Calculated properties

Task: estimate the r2SCAN ΔSCF on r2SCAN+rVV10 geometries result for an O atom (bonded to H and C; donating an H bond to O) of intact adsorbed EtCOOH on hydroxylated anatase TiO2(001) surface (4.7 terminal OH/nm²) (coverage 0.78 per nm²) (remark: not checked against measurements; the real surface's full reconstruction is left out).
Answer: core-level O 1s binding-energy shift (relative to O bonded to H and C in gaseous EtCOOH) -1.52 eV, initial-state part of the O 1s shift (relative to O bonded to H and C in gaseous EtCOOH) 0.36 eV and final-state (screening) part of the O 1s shift (relative to O bonded to H and C in gaseous EtCOOH) -1.88 eV